1. hexagonal Ti₂W₃SiC₄ (#187): DFT (PBE) total magnetic moment per atom 0.00 μB per atom
2. orthorhombic KAuS₂ (#55), spin polarization neglected: r2SCAN meta-GGA crystal density 4.92 g/cm3, E_coh 3.23 eV per atom
3. orthorhombic WO(PO₄) (#33): r2SCAN+U total magnetic moment per atom 0.14 μB per atom
4. orthorhombic LiMg₂H₅ (#63): r2SCAN meta-GGA volume per atom 10.8 A^3/atom